Simulation summary

| compound | space group | case | functional | remark | d$_{min}$(Al-N) at the core [angstrom] | d$_{max}$(Al–N) at the core [angstrom] |
|---|---|---|---|---|---|---|
| hexagonal aluminium nitride | P6$_3$mc | threading edge dislocation (TED), Burgers vector 1/3⟨11-20⟩, line along [0001], glide plane (1-100), core structure: open 10 ring, dipole array with cores 18 Å apart | DFT (r2SCAN) | not checked against measurements; microscopy shows another core structure | 1.74 | 2.08 |